Q: What does evGW0@PBEsol give for Ga2AlAs3 (Cmc21)?
A: The calculated VBM–CBM gap is 1.64 eV.

Q: What does PBEsol give for the potassium rubidium bismuth fluoride K2RbBiF6 (R3) (under biaxial strain of +1% in the (11-20) plane)?
A: The εs is 6.4.

Task: estimate the HSE06 result for ZrNiP (P-6m2).
Answer: density of states within about 0.2 eV of the Fermi energy 0.469 states/eV per atom and mean carrier speed at the Fermi energy 4.843 10⁵ m/s

Q: What does PBEsol give for MgCd2S3 (P-3m1)?
A: The calculated VBM–CBM gap is 0.84 eV.